Computed values

aqueous cleavage of the Zn-O bond of Zn(OH)(H2O)2-OGa(OH)2(H2O) (a cluster model of an oxide of In, Ga, Zn or Sn, such as IGZO or ITO) by H2O2 (keeping its O-O bond), 3 additional explicit water molecules, 1 M etchant, pathway in which the metal first binds the incoming group by ωB97M-V/C-PCM//B3LYP-D4 (remark: this method missed its lab check; the change with temperature is unreliable; the metal has fewer neighbors than in many solids, so may react far more easily than its film; the metal may hold too few waters; ωB97M-V's barriers on metals are below measured ones; forms with a further bridge, which can be much lower, were left out) -> log10 of the Eyring rate per bond in s⁻¹ (80 °C, 1 mol/L of etchant) 7.4
gas-phase protolysis of the iridium hexafluoroacetylacetonate Ir(hfac)(CO)2 by N2H4 to Ir(NH2NH)(CO)2 + enol Hhfac, Hhfac: hexafluoroacetylacetone (enol), hfac: hexafluoroacetylacetonate by PBE0-D3(BJ)//ωB97X-D3(BJ) (remark: the same calculation in ωB97M-V missed its lab check on activation energies) -> transition-state enthalpy at 298 K (relative to the separated reactants, singlet path, step 2 of 2) 13.5 kJ/mol